{"compound": "Sr2PdO3", "space_group": "#71", "system": "+2% uniaxial strain along [001], other dimensions held", "method": "HSE06@PBE", "calculated smallest direct gap [eV]": 2.329}
{"compound": "cubic BaSnO3", "space_group": "Pm-3m", "method": "GLLB-SC", "calculated smallest direct gap [eV]": 2.637, "experimental value": "smallest direct gap 3.5 eV (cubic perovskite, approximate)"}